RPBE//r2SCAN+rVV10 gives the reaction O-H* + SnMe(NMe2)3 → O-SnMe(NMe2)2* + HNMe2 (first ligand exchange) on OH-terminated α-cristobalite SiO$_2$(101) with 4.9 OH nm⁻² as single silanols (1.63 nm² cell) (remark: r2SCAN+rVV10 missed its lab check on barriers; a barrierless path may exist) a reaction barrier with respect to the adsorbed initial state of 0.27 eV, a saddle-point energy relative to the reactant asymptote of 0.04 eV, a reverse energy barrier from the product state before desorption of 0.36 eV and a largest energy rise from any state to any later state along the reaction coordinate, including product desorption of 0.27 eV.
HSE06-D3(BJ)//r2SCAN+rVV10 with a CCSD(T) cluster correction gives the etch step (*Ge)SiH3 + HF(g) → *GeH + SiH3F(g) (HF breaking the last Si-Ge back bond) on H-terminated Ge(111) (one H per surface Ge atom) (1.25 nm² cell) (remark: r2SCAN+rVV10 missed its lab check on barriers) an activation energy E$_a$ with respect to the adsorbed reactant state of 1.78 eV, a saddle-point energy relative to the separated-reactant asymptote of 1.64 eV and a backward activation energy E$_a$,b (adsorbed products as reference) of 2.59 eV.
r2SCAN+rVV10 gives the etch step (*N)2(*NH)SiCl + HF(g) + H2O(g) → (*N)2(*NH)SiF + HCl(g) + H2O(g) (HF replacing Cl, with H2O as the proton's relay) on Cl/NH-terminated β-Si$_3$N$_4$(0001) (6.0 Cl/nm², 6.0 NH/nm²) (1.50 nm² cell) (remark: this method missed its lab check on barriers) an activation energy E$_a$ with respect to the adsorbed reactant state of 1.37 eV, a saddle-point energy relative to the separated-reactant asymptote of 0.56 eV, a backward activation energy E$_a$,b (adsorbed products as reference) of 1.90 eV and an overall activation barrier including desorption (largest uphill energy difference from any state to a later one) of 1.37 eV.
rev-vdW-DF2//r2SCAN+rVV10 predicts that the reaction GeH3CH3(g) → GeH2CH3* + H* (dissociative adsorption) at facing atoms of two dimer rows (bare Si and bare Si) on 2×1-reconstructed clean Si(001) (2.36 nm² cell) (remark: r2SCAN+rVV10 missed its lab check on barriers; a state with two lone dangling bonds may have a lower, spin-polarized form; the saddle may be that of another motion) has an energy barrier measured from the adsorbed state of 0.06 eV, a ΔE$_{TS}$ with reactants at infinite separation as reference of -0.55 eV and a barrier for the reverse reaction of 1.31 eV.